First-principles data

densified form of amorphous SiO$_2$, one H2 molecule, at one supercell's bottleneck, ringed by 6 Si and 6 O atoms and centred 1.85 Å from the nearest atom of the empty host, with a closest H–O contact of 2.06 Å / PBE0-D3(BJ) on r2SCAN+rVV10 geometries (remark: not checked against measurements; the glass is a bond-switching model) / percolation barrier for permeation through the glass, measured from the free gas 0.98 eV / bottleneck energy of the easiest diffusion path through the glass, relative to the most stable site 1.04 eV